First-principles data

orthorhombic ZrSr2GeS5 [Cmc2_1] was studied in DFT (r2SCAN), where its first-neighbor distance r(Ge–S) equals 2.43 Å, its first-neighbor distance r(Zr–S) equals 2.48 Å and its first-neighbor distance r(Sr–S) equals 2.93 Å.

monoclinic Hf5CaN6 [C2/m] was studied in DFT (r2SCAN), where its cell volume per atom equals 11.9 Å^3/atom.

monoclinic SnBa2Rb4Sb4 [Cc] was studied in r²SCAN+rVV10, where its formation enthalpy equals -0.80 eV per atom.

Within DFT (r2SCAN), rhombohedral CrLi2O4 [R-3] is found to have an elastic tensor component C15 of -0.7 GPa.

Within DFT (r2SCAN), Ni2Pt3Ag [P-3m1] is found to have a CIE 1976 lightness of 85, a CIE a* of 0.00, a CIELAB b* (+ yellow, − blue) of 4 and a CIELAB chroma C* of 4.

Within DFT (r2SCAN), orthorhombic CoNb3C [Cmcm] is found to have a ρλ product along the least favorable axis of 35.2 ×10⁻¹⁶ Ω m².

NiRhO4 [Cmmm] was studied in r²SCAN+U, where its ρλ product along the least favorable axis equals 28.7 ×10⁻¹⁶ Ω m² and its spin polarization of the current equals 22 %.

monoclinic CrYKCl6 [C2/c] was studied in r²SCAN+U+rVV10, where its normalized first moment of the occupied Cl 3p projected density of states about the VBM equals -3.66 eV.